Compound  Case  Method  Remark  Result
a free-standing (110) film of 6 cation layers cut from polar orthorhombic (Pca21) ZrO2  polar axis c, bare  r2SCAN+rVV10  not checked against measurements  surface energy σ (mean of both faces) 1.9 J/m2; energy with respect to the bulk monoclinic (P21/c) phase 756.9 meV per cation; polymorph energy of the bulk from which the slab was cut, measured from the monoclinic (P21/c) bulk 34.8 meV per cation; magnitude of the vacuum-level step across the film 0.00 eV
Pca2_1 Hf0.5Zr0.5O2 (110) slab in vacuum (8 cation layers)  c is the polar axis, cation planes alternate between Hf and Zr, in-plane strain +3% (biaxial), nothing adsorbed  HSE06 on r2SCAN+rVV10 geometries  not checked against measurements  surface energy σ (mean of both faces, relative to the equally strained crystal) 1.4 J/m2; E − E_bulk(monoclinic P21/c, unstrained) 582.2 meV per cation; parent-crystal energy at the film's strain, referenced to the bulk monoclinic P21/c phase at zero strain 141.8 meV per cation; magnitude of the vacuum-level step across the film 0.00 eV